First-principles data

DFT (r2SCAN) run on orthorhombic SrHf2CoP4 [Cmmm] finished: site magnetic moment (max.) = 0.95 μ_B, magnetisation μ0M = 0.00 T, abs((N_↑ − N_↓)/(N_↑ + N_↓)) at EF = 0.00 %, energy advantage of parallel spin alignment over the best alternative arrangement = -24 meV per magnetic atom
DFT (r2SCAN) run on Os2TaAl [P-3m1], (01-18) surface finished: specific surface energy = 3.00 J/m2
r2SCAN+U run on monoclinic CuMn3O4 [C2/m] finished: ΔEf = -1.70 eV atom⁻¹
DFT (r2SCAN) run on cubic Zr3MoN6 [Ia-3] finished: magnetic moment = 0.00 Bohr magnetons per atom
DFT (r2SCAN) run on hexagonal Sr6CoRuSi [P63/mmc] finished: volume = 40.4 A^3/atom
DFT (r2SCAN) run on hexagonal W7Si3 [P63/mmc] finished: volume = 15.2 A^3/atom
r2SCAN+rVV10 run on AgInO(AsO4) [Pnma] finished: ΔEf = -1.25 eV atom⁻¹
r2SCAN+rVV10 run on LaGaTe3 [P4/mmm] finished: ΔEf = -0.95 eV atom⁻¹
the RPA on two polymorphs run on aragonite (CaCO3) finished: random-phase approximation (RPA) correction to the energy with respect to the initial structure = 0.0 meV/atom, RPA energy relative to the starting structure = 0.0 meV/atom
DFT (r2SCAN) run on monoclinic V2PdAu2 [C2/m] finished: density = 12.71 g/cm3, E_coh = 4.18 eV atom⁻¹, total density of states (TDOS) at EF = 0.459 per eV per atom
r2SCAN+U run on orthorhombic ZrV2O5 [Cmcm] (remark: the magnetic order is undecided) finished: site magnetic moment (max.) = 1.53 μ_B, magnetisation μ0M = 0.47 T, energy advantage of parallel spin alignment over the best alternative arrangement = 0.0 meV per magnetic atom
PBEsol+DMFT at 600 K with a fixed double counting, paramagnetic run on orthorhombic ZrMnFe [Imma], double counting: fixed, kelvin: 600 finished: calculated paramagnetic-phase band gap from dynamical mean-field theory = 0.0 eV, mass renormalisation factor within DMFT = 2.80, Sommerfeld constant per formula unit calculated within DMFT = 47.0 mJ/(mol K²), DMFT persistent local moment = 1.80 μ_B, instantaneous local moment (DFT+DMFT) = 2.64 μ_B
r2SCAN+U run on monoclinic CaVO3 [P21/c] finished: site magnetic moment (max.) = 0.84 μ_B, magnetisation μ0M = 0.22 T, energy advantage of parallel spin alignment over the best alternative arrangement = 7.2 meV per magnetic atom
r2SCAN+rVV10 run on Cr2Te2S [Pbcn] finished: site magnetic moment (max.) = 2.94 μ_B, magnetisation μ0M = 0.65 T, abs((N_↑ − N_↓)/(N_↑ + N_↓)) at EF = 100 %, energy advantage of parallel spin alignment over the best alternative arrangement = 25 meV per magnetic atom
DFT (r2SCAN) run on monoclinic K2Ti5Te8 [Pm] finished: ΔEf = -0.93 eV atom⁻¹
DFT (r2SCAN) run on monoclinic VZnC [P2/m] finished: density = 6.58 g/cm3, signed distance to the hull of all other phases (positive above) = 72 meV/atom, E_coh = 4.92 eV atom⁻¹, total density of states (TDOS) at EF = 0.41 per eV per atom
r2SCAN+DMFT at 600 K run on orthorhombic LiCuMg5NiO8 [Immm], double counting: following, bands: r2scan, kelvin: 600 finished: percentage of magnetic-ion-derived states at the poorer edge of the DMFT gap Eg, reported as 0 if Eg is zero or set by a wide band = 32 %
DFT (r2SCAN) run on hexagonal Fe3GaGe2 [P6/mmm] finished: site magnetic moment (max.) = 2.24 μ_B, magnetisation μ0M = 0.00 T, abs((N_↑ − N_↓)/(N_↑ + N_↓)) at EF = 0.00 %, energy advantage of parallel spin alignment over the best alternative arrangement = -39 meV per magnetic atom
r2SCAN+rVV10 run on monoclinic PmP2O6Br [C2/m] finished: density = 4.13 g/cm3
DFT (r2SCAN) run on hexagonal La2GdO4 [P63/mmc] finished: site magnetic moment (max.) = 6.90 μ_B, magnetisation μ0M = 0.00 T, energy advantage of parallel spin alignment over the best alternative arrangement = -35 meV per magnetic atom
DFT (r2SCAN) run on orthorhombic La4Mn3CuSi4B12 [C222], (1 3 0)-oriented surface finished: specific surface energy = 1.53 J/m2
DFT (r2SCAN) run on ScRhB [P-62m] finished: magnetic moment = 0.00 Bohr magnetons per atom
DFT (r2SCAN) run on rhombohedral Zr2Nb4Mn7 [R-3m] finished: magnetic moment = 0.00 Bohr magnetons per atom
DFT (r2SCAN) run on orthorhombic Mg3Fe3SnGe2 [Pmmn] finished: density = 5.46 g/cm3, signed distance to the hull of all other phases (positive above) = 101 meV/atom, E_coh = 3.45 eV atom⁻¹, total density of states (TDOS) at EF = 0.43 per eV per atom